DFT results

Calculations on the reaction Al(CH3CH(CH2)CH3)3(g) + 1/2 [CoCl2]2(g) → Co(s) + Al(CH3CH(CH2)CH3)Cl2(g) + 2 CH3C(CH2)CH3(g) + H2(g) with RPBE//rev-vdW-DF2 (remark: this method missed its lab check, putting depositions too far uphill) yield an electronic energy change of the reaction, ΔE of -1.65 eV, a reaction free energy at 200 °C with each gas at 1 bar of -3.61 eV, a reaction free energy at 300 °C with each gas at 1 bar of -3.96 eV and a reaction free energy at 400 °C with each gas at 1 bar of -4.31 eV.

With RPBE//rev-vdW-DF2, we obtain for the reaction 2 Ru(Me-amd)2(CO)2(g) + 3/2 Si2H6(g) → Ru2Si3(s) + 4 CH3NCCH2(g) + 4 HCN(g) + 4 CO(g) + 21/2 H2(g) (Me-amd: N,N'-dimethylacetamidinate) (remark: this method missed its lab check, putting depositions too far uphill) an electronic energy change of the reaction, ΔE of 11.51 eV, a reaction free energy at 200 °C with each gas at 1 bar of -3.29 eV, a reaction free energy at 300 °C with each gas at 1 bar of -5.89 eV and a reaction free energy at 400 °C with each gas at 1 bar of -8.49 eV.